Relaxed structures from a DFT study of SiH2Br2 adsorbed on Si-terminated ZrSi2(021) (axes c < a < b)

They can include metastable forms and reference structures, such as a clean host or a free molecule. Learned potentials proposed many of the starting structures, and made any amorphous part.

A slab (Br2H2Si37Zr18), relaxed in rev-vdW-DF2 with the first 30 atoms held:
59
Lattice="9.9472 0 0 -3.7619 9.2084 0 0 0 25" pbc="T T F"
Si 2.498 0.55 6
Si 4.559 3.619 6
Si 6.621 6.689 6
Si 7.399 1.712 6.352
Si -0.487 4.781 6.352
Si 1.575 7.851 6.352
Zr 9.669 0.187 7.045
Zr 1.783 3.256 7.045
Zr 3.845 6.326 7.045
Zr 4.782 1.242 7.301
Zr 6.844 4.311 7.301
Zr -1.041 7.381 7.301
Si -0.833 2.787 7.994
Si 1.229 5.856 7.994
Si 3.291 8.926 7.994
Si 2.007 0.879 8.345
Si 4.068 3.949 8.345
Si 6.13 7.018 8.345
Si 5.917 2.707 9.291
Si -1.969 5.777 9.291
Si 0.093 8.846 9.291
Si 8.756 0.8 9.642
Si 0.871 3.869 9.642
Si 2.932 6.939 9.642
Zr 3.141 2.345 10.335
Zr 5.202 5.414 10.335
Zr -2.683 8.484 10.335
Zr 6.14 0.33 10.591
Zr 8.202 3.4 10.591
Zr 0.316 6.469 10.591
Si 0.517 1.885 11.277
Si 2.573 4.948 11.28
Si 4.635 8.021 11.28
Si 5.396 3.051 11.665
Si -2.488 6.124 11.658
Si -0.421 9.198 11.664
Si 7.23 1.821 12.593
Si -0.663 4.9 12.591
Si 1.409 7.965 12.598
Si 2.266 2.934 13.015
Si 4.309 6.003 13.004
Si -3.569 9.092 12.992
Zr 6.619 4.464 13.636
Zr -1.275 7.532 13.636
Zr 4.57 1.385 13.658
Zr -0.393 2.499 13.862
Zr 1.661 5.557 13.87
Zr 3.726 8.631 13.916
Si 1.81 1.005 14.533
Si 3.875 4.083 14.543
Si 5.981 7.131 14.457
Si 7.025 1.994 14.931
Si -0.867 5.033 14.929
Si 1.161 8.094 14.931
H 3.538 8.42 16.012
H 9.666 0.079 16.723
Si 4.628 8.619 17.063
Br 4.948 6.628 18.001
Br 7.277 0.717 18.506

A slab (Br2H2Si37Zr18), relaxed in rev-vdW-DF2 with the first 30 atoms held:
59
Lattice="9.9472 0 0 -3.7619 9.2084 0 0 0 25" pbc="T T F"
Si 2.498 0.55 6
Si 4.559 3.619 6
Si 6.621 6.689 6
Si 7.399 1.712 6.352
Si -0.487 4.781 6.352
Si 1.575 7.851 6.352
Zr 9.669 0.187 7.045
Zr 1.783 3.256 7.045
Zr 3.845 6.326 7.045
Zr 4.782 1.242 7.301
Zr 6.844 4.311 7.301
Zr -1.041 7.381 7.301
Si -0.833 2.787 7.994
Si 1.229 5.856 7.994
Si 3.291 8.926 7.994
Si 2.007 0.879 8.345
Si 4.068 3.949 8.345
Si 6.13 7.018 8.345
Si 5.917 2.707 9.291
Si -1.969 5.777 9.291
Si 0.093 8.846 9.291
Si 8.756 0.8 9.642
Si 0.871 3.869 9.642
Si 2.932 6.939 9.642
Zr 3.141 2.345 10.335
Zr 5.202 5.414 10.335
Zr -2.683 8.484 10.335
Zr 6.14 0.33 10.591
Zr 8.202 3.4 10.591
Zr 0.316 6.469 10.591
Si 0.512 1.878 11.278
Si 2.573 4.953 11.284
Si 4.64 8.024 11.278
Si 5.397 3.056 11.66
Si -2.484 6.128 11.663
Si -0.427 9.191 11.663
Si 7.224 1.83 12.591
Si -0.652 4.896 12.597
Si 1.406 7.961 12.596
Si 2.243 2.932 12.996
Si 4.319 6.023 12.996
Si -3.559 9.072 13.017
Zr 4.558 1.395 13.636
Zr 6.618 4.462 13.637
Zr -1.256 7.526 13.65
Zr -0.397 2.487 13.867
Zr 1.667 5.562 13.914
Zr 3.733 8.636 13.866
Si 3.927 4.044 14.436
Si 1.818 1.016 14.538
Si 5.933 7.142 14.538
Si 7.026 1.962 14.93
Si -0.894 5.026 14.93
Si 1.194 8.137 14.928
H 2.164 5.24 15.956
Si 1.619 5.621 17.326
H 0.393 6.444 17.437
Br 1.293 3.644 18.284
Br 3.333 6.687 18.254

A slab (Br2H2Si37Zr18), relaxed in rev-vdW-DF2 with the first 30 atoms held:
59
Lattice="9.9472 0 0 -3.7619 9.2084 0 0 0 25" pbc="T T F"
Si 2.498 0.55 6
Si 4.559 3.619 6
Si 6.621 6.689 6
Si 7.399 1.712 6.352
Si -0.487 4.781 6.352
Si 1.575 7.851 6.352
Zr 9.669 0.187 7.045
Zr 1.783 3.256 7.045
Zr 3.845 6.326 7.045
Zr 4.782 1.242 7.301
Zr 6.844 4.311 7.301
Zr -1.041 7.381 7.301
Si -0.833 2.787 7.994
Si 1.229 5.856 7.994
Si 3.291 8.926 7.994
Si 2.007 0.879 8.345
Si 4.068 3.949 8.345
Si 6.13 7.018 8.345
Si 5.917 2.707 9.291
Si -1.969 5.777 9.291
Si 0.093 8.846 9.291
Si 8.756 0.8 9.642
Si 0.871 3.869 9.642
Si 2.932 6.939 9.642
Zr 3.141 2.345 10.335
Zr 5.202 5.414 10.335
Zr -2.683 8.484 10.335
Zr 6.14 0.33 10.591
Zr 8.202 3.4 10.591
Zr 0.316 6.469 10.591
Si 0.514 1.882 11.273
Si 2.58 4.954 11.275
Si 4.637 8.016 11.275
Si 5.394 3.071 11.681
Si 7.444 6.123 11.68
Si -0.429 9.197 11.664
Si 7.219 1.84 12.596
Si -0.672 4.9 12.595
Si 1.4 7.969 12.591
Si 2.247 2.932 12.976
Si 4.329 6.001 13.031
Si -3.565 9.089 12.976
Zr 4.559 1.392 13.644
Zr -1.264 7.532 13.644
Zr 6.623 4.46 13.726
Zr -0.394 2.492 13.869
Zr 1.67 5.561 13.856
Zr 3.731 8.629 13.857
Si 1.82 1.005 14.513
Si 3.824 4.027 14.519
Si 5.965 7.215 14.518
Si 7.03 1.931 14.934
Si -0.828 5.041 14.934
Si 1.21 8.096 14.93
H 6.542 4.511 15.892
H 4.616 5.818 16.966
Si 5.834 4.996 17.141
Br 5.362 3.112 18.221
Br 7.406 6.145 18.214

A slab (Br2H2Si37Zr18), relaxed in rev-vdW-DF2 with the first 30 atoms held:
59
Lattice="9.9472 0 0 -3.7619 9.2084 0 0 0 25" pbc="T T F"
Si 2.498 0.55 6
Si 4.559 3.619 6
Si 6.621 6.689 6
Si 7.399 1.712 6.352
Si -0.487 4.781 6.352
Si 1.575 7.851 6.352
Zr 9.669 0.187 7.045
Zr 1.783 3.256 7.045
Zr 3.845 6.326 7.045
Zr 4.782 1.242 7.301
Zr 6.844 4.311 7.301
Zr -1.041 7.381 7.301
Si -0.833 2.787 7.994
Si 1.229 5.856 7.994
Si 3.291 8.926 7.994
Si 2.007 0.879 8.345
Si 4.068 3.949 8.345
Si 6.13 7.018 8.345
Si 5.917 2.707 9.291
Si -1.969 5.777 9.291
Si 0.093 8.846 9.291
Si 8.756 0.8 9.642
Si 0.871 3.869 9.642
Si 2.932 6.939 9.642
Zr 3.141 2.345 10.335
Zr 5.202 5.414 10.335
Zr -2.683 8.484 10.335
Zr 6.14 0.33 10.591
Zr 8.202 3.4 10.591
Zr 0.316 6.469 10.591
Si 0.513 1.877 11.275
Si 2.575 4.952 11.273
Si 4.642 8.024 11.275
Si 5.395 3.058 11.664
Si -2.491 6.141 11.68
Si -0.441 9.192 11.68
Si 7.223 1.83 12.591
Si -0.667 4.909 12.596
Si 1.389 7.969 12.595
Si 2.259 2.95 12.976
Si 4.308 6.002 12.975
Si -3.557 9.07 13.031
Zr 4.559 1.393 13.644
Zr 6.62 4.462 13.644
Zr -1.263 7.53 13.727
Zr -0.393 2.49 13.857
Zr 1.667 5.561 13.869
Zr 3.731 8.63 13.857
Si 1.841 1.076 14.518
Si 3.882 4.074 14.513
Si 5.885 7.096 14.518
Si 7.033 1.957 14.93
Si -0.856 5 14.935
Si 1.233 8.11 14.934
H -1.35 7.562 15.892
H -3.268 8.889 16.965
Si -2.055 8.062 17.139
Br 7.407 6.183 18.224
Br -0.475 9.202 18.208
